Within r2SCAN + T-matrix and Boltzmann transport, P at the O position (PO) in monoclinic hafnium dioxide [#14] (1×10²⁰ cm⁻³ defects of net charge +1, phosphorus displaced on relaxation to a quasi-interstitial position by the empty threefold oxygen site, scattering by free electrons and holes omitted, a-axis shortest and c-axis longest) (remark: this method missed its lab check on dopants that give free carriers; the defect's scattering is probably a little low; the host's anharmonic force constants fit less well than usual) is found to have a κ_L along a at room temperature of 10.3 W/m·K, a lattice thermal conductivity along the b axis at room temperature of 11.1 W/m·K and a κ_lat normal to the ab plane at room temperature of 8.87 W/m·K.

Within PBEsol (partly with r2SCAN force constants) + T-matrix and Boltzmann transport, Ti at the B position (TiB) in cubic boron monoarsenide (q = -1, spin moment 2 μB, Ti relaxed off-site into an interstitial-vacancy-like configuration, without phonon-carrier scattering) (remark: the same calculation in r2SCAN missed its lab check on dopants that give free carriers; leaves out scattering by the defect's spin or reorientation; from a small supercell, whose images affect the defect strongly; sensitive to a small gap between the defect's levels) is found to have a lattice thermal conductivity κ_L (300 K, 1e17 defects/cm³) of 1200 W/m·K, a κ_L at room temperature with 1 × 10¹⁸ defects/cm³ of 863 W/m·K, a lattice thermal conductivity κ_l (300 K, 1e19 defects/cm³) of 291 W/m·K, a κ_L at room temperature with 1 × 10²⁰ defects/cm³ of 92.5 W/m·K and a phonon thermal conductivity at room temperature and a defect density of 1 × 10²¹ cm⁻³ of 40.1 W/m·K.